{"formula": "dried amorphous SiO2, with strained, exposed Si and 1.4 free OH per nm²", "case": "C atom (bonded to 2 O and C) of intact adsorbed EtCOOH, coverage 0.69 per nm²", "xc": "r2SCAN on r2SCAN+rVV10 geometries", "remark": "one small patch, and a learned potential made the glass; the surface is metastable, as it has a lower form; at best metastable, as a reacted form is lower; less sure, as electrons probably drifted into a level that the hole pulls down", "net Bader charge of the core-ionized carbon atom, core-hole charge included [e]": 0.45, "adsorbate Bader electron gain in the core-hole state (overstates charge transfer)": 0.26}
{"formula": "C at the Σ = 9 (221)[1-10] symmetric tilt grain boundary in fcc Cu", "case": "solute coverage of 1.3 nm⁻²", "xc": "PBEsol", "remark": "the same calculation in r2SCAN missed its lab check", "lowest segregation energy E_seg,min with respect to the most stable solute site in bulk Cu (negative if bound) [eV]": -0.75}
{"formula": "HBr adsorbed on hydroxylated hexagonal La2O3(0001) with 10.0 OH per nm²", "case": "coverage 0.83 × 10¹⁴ cm⁻², molecular state", "xc": "r2SCAN+rVV10", "remark": "one of several forms of this termination; the surface is metastable, as it has a lower form; at best metastable, as a reacted form is lower in r2SCAN+rVV10", "adsorbate charge state from Bader charge analysis (net charge, electron gain negative) [e]": -0.01, "adsorption-induced vacuum level shift [eV]": -0.06}
{"formula": "antiperovskite La3InC", "case": "DFT-r2SCAN optimised crystal structure", "xc": "r2SCAN + Boltzmann transport with a constant mean free path", "remark": "not checked against measurements", "transverse ordinary magnetoresistance Δρ/ρ_0 (three-axis mean, B × mean free path = 100 T·nm) [%]": 5.7, "transverse ordinary magnetoresistance Δρ/ρ_0 (three-axis mean, B × mean free path = 1000 T·nm) [%]": 110, "relative resistivity change from orbital motion in a longitudinal magnetic field, averaged over three axes at Bℓ = 100 T nm [%]": 2.9, "relative resistivity change from orbital motion in a longitudinal magnetic field, averaged over three axes at Bℓ = 1000 T nm [%]": 23}
{"formula": "corundum (alumina)", "case": "point defect Si(Al), charge state +1, free-carrier scattering neglected, defect concentration 1 × 10²⁰ cm⁻³, directionally averaged", "xc": "PBEsol (partly with r2SCAN force constants) + T-matrix and Boltzmann transport", "remark": "the same calculation in r2SCAN missed its lab check on dopants that give free carriers; the defect's scattering is probably a little low", "κ_L (300 K, defect IFC perturbation only) [W m-1 K-1]": 35.2}
{"formula": "am-InGaZnO4", "case": "O atom (neighbours Ga at 1.81 Å (which has 4 O), Zn at 1.86 Å (3 O), Zn at 2.03 Å (4 O); 3.14 Å from the defect) at an O vacancy (charge 0; the missing O was bonded to 1 In, 1 Ga and 1 Zn; nearest metals In at 1.6 Å, Ga at 1.7 Å, Zn at 2.2 Å, Zn at 3.0 Å and Ga at 3.6 Å)", "xc": "r2SCAN", "remark": "such values missed their lab check; a learned potential made the glass", "NQCC C_Q for ¹⁷O [MHz]": 4.48, "η (EFG)": 0.64}
{"formula": "AlSb", "sg": "F-43m", "case": "S on Sb's site", "xc": "DD-RSH-CAM", "remark": "this method missed its lab check", "upper limit of the stable charge-state range [e]": 1}
{"formula": "H-covered diamond(111)", "case": "neutral Sn atom on C's site, 0.88 nm² cell", "xc": "HSE06-D3(BJ)//r2SCAN+rVV10", "remark": "includes a rearrangement of the surface; its k-points omit Γ, so the gap may be too wide", "theoretical gap of the thin slab with its surface states (with Sn in the eighth atomic layer) [eV]": 2.89, "highest occupied level of the slab (with Sn in the eighth atomic layer, relative to vacuum) [eV]": -3.59, "lowest unoccupied level of the slab (with Sn in the eighth atomic layer, relative to vacuum) [eV]": -0.69}
{"formula": "W(CH3)3(CH)* dissociation into W(CH3)3* and CH* on W(110)", "xc": "optB88-vdW//rev-vdW-DF2", "remark": "this method puts whole depositions too far uphill", "reaction energy E_rxn, non-interacting separate adsorbates [eV]": -0.32}
{"formula": "InMe3 adsorbed on TiN(111), with a full layer of O in the places of the next N, and H on one O in three", "case": "coverage 1.08 × 10¹⁴ cm⁻², molecular state", "xc": "r2SCAN+rVV10", "remark": "an idealized termination", "adsorbate charge state from Bader charge analysis (net charge, electron gain negative) [e]": 0.02, "ΔΦ_ads [eV]": 0.57}
{"formula": "uncovered Mo(110) compared with hydroxyl-covered monoclinic ZrO2(-111), bridging OH density 4.5 nm⁻²", "case": "initial uptake of MoO2Cl2 after the inhibitor butylphosphonic acid (100 Pa; a full layer wherever it stays), precursor partial pressure 10 Pa", "xc": "transition-state theory on r2SCAN+rVV10 (no better than guessing on published processes)", "remark": "this method missed its lab check on sticking probabilities; first steps on ideal surfaces, not a film's selectivity; this approach missed its lab check on selectivity; uptake on ZrO2 is rough", "log10 uptake rate on Mo(110) minus log10 uptake rate on ZrO2 at 250 °C": -17.1}
{"formula": "a-HfO2/a-In2O3 interface with a nearby oxygen vacancy", "case": "1.0 Å into the amorphous HfO2 from interface 1, total charge +1, reaction: H in the O vacancy → the vacancy + H on a nearby anion", "xc": "HISS + transition-state theory with a kT/h prefactor", "remark": "one path at one site in one model; not checked against measurements", "log₁₀ of the forward reaction rate (s⁻¹) including zero-point energy at 125 °C": -9.2, "log₁₀ of the forward reaction rate (s⁻¹) including zero-point energy at 400 °C": 0.0, "log10 k_r (s⁻¹, ZPE-corrected, T = 125 °C)": -8.6, "log10 k_r (s⁻¹, ZPE-corrected, T = 400 °C)": 0.4}
{"formula": "GaAl7N8", "sg": "Cm", "case": "Mo on Al's site, an ordered alloy, on the 4b site with 4 N neighbours at a mean 1.89 Å", "xc": "r2SCAN", "remark": "the spin is unsure", "m_loc(Mo), q = -2, PAW-sphere projection [Bohr magnetons]": 3.23}
{"formula": "SiH3Cl(a) → SiH2Cl(a) + H(a) on the Si-terminated (10-12) face of NbSi2", "xc": "RPBE//rev-vdW-DF2", "E_a from the adsorbed reactant [eV]": 0.02, "E_TS − E(gas-phase reactant) [eV]": -0.19}
{"formula": "Σ79 (10 7 3)[-111] symmetric tilt grain boundary in bcc Mo", "xc": "r2SCAN", "shortest Mo-Mo contact [angstrom]": 2.42}
{"formula": "hydroxylated monoclinic HfO2(-111), with 2.3 terminal OH and 2.3 bridging OH per nm²", "case": "surface Hf atom (bonded to 6 O, and to O of the adsorbate; 1.8 Å below the adsorbate-free surface's top heavy atom) beside intact adsorbed EtCOOH, coverage 0.76 per nm²", "xc": "PBEsol ΔSCF on r2SCAN+rVV10 geometries", "remark": "its lab check passed, but had no case like this; at best metastable, as a reacted form is lower; less sure for a transition metal in a compound", "XPS chemical shift of Hf 4f7/2 from the substrate component [eV]": 0.19}
{"formula": "Ti2Rh", "sg": "I4/mmm, no. 139", "xc": "r2SCAN + Boltzmann transport", "remark": "this method missed its lab check", "electron mean free path in the a direction at 295 K, as the ρλ product over the electron-phonon resistivity [nm]": 16.0, "phonon-limited electron mean free path at 295 K along the c axis, calculated as ρλ divided by the phonon-limited resistivity [nm]": 14.0, "current-weighted electron mean free path along the a axis at 295 K [nm]": 16.4, "current-weighted electron MFP along c at 295 K [nm]": 15.4}
{"formula": "Pt(OH)2⁻ formation by electron attachment to gas-phase PtO(OH)2 with loss of a neutral oxygen atom", "xc": "B2GP-PLYP-D3(BJ)//ωB97X-D3(BJ)", "remark": "not checked against measurements", "reaction threshold energy from thermochemistry at 0 K [eV]": 0.89}
{"formula": "InSe monolayer, free-standing, with one top-side Se point vacancy and one Al atom", "xc": "rev-vdW-DF2 on r2SCAN+rVV10 geometries", "remark": "the same calculation in r2SCAN+rVV10 missed its lab check", "energy of the transition state for crossing the sheet, with the free atom as zero [eV]": -1.06, "energy of the penetration transition state referenced to the adatom on the pristine sheet [eV]": 0.37}
{"formula": "SiH3(NMe2) adsorbed on bare rutile TiO2(110)", "case": "coverage 0.87 per nm², intact", "xc": "HSE06-D3//r2SCAN+rVV10", "remark": "not checked against measurements; depends on the slab's thickness; at best metastable, as a reacted form is lower in r2SCAN+rVV10", "binding energy to the surface (negative if bound) [eV]": -1.33}
{"formula": "gaseous Sb(OEt)2⁻", "case": "singlet, anion of: diethoxoantimony", "xc": "ωB97X-D3(BJ)", "Hirshfeld charge on Sb [e]": -0.18, "least positive Hirshfeld charge on one ethoxo ligand [e]": -0.42, "most positive Hirshfeld charge on one ethoxo ligand [e]": -0.40}
{"formula": "HfF4 (100)", "case": "reaction Hf* + F* + HCl(g) → HfCl* + HF(g) at a top Hf atom (originally bonded to 6 F), in-plane supercell area: 1.52 nm2", "xc": "ωB97M-V//r2SCAN+rVV10", "remark": "not checked against measurements", "ligand-uptake reaction energy [eV]": 0.22}
{"formula": "HfBe2", "sg": "P6/mmm, no. 191", "case": "DFT-r2SCAN optimised crystal structure", "xc": "r2SCAN+SOC + Boltzmann transport with a constant mean free path", "remark": "the same calculation in r2SCAN missed its lab check; the lattice has imaginary phonons at 295 K in one or more functionals", "Hall carrier concentration n_H at 295 K (from the magnitude of the mean R_H) [×10²² cm⁻³]": 4.24, "μ_H/λ at 295 K (mean free path λ in nm) [cm² V⁻¹ s⁻¹]": 1.62}
{"formula": "interstitial vanadium inside the layer in free-standing monolayer 2H-WS2", "xc": "r2SCAN+rVV10", "remark": "the same atoms are lower as another defect; not checked against measurements", "neutral defect formation energy referenced to bcc V [eV]": 4.53}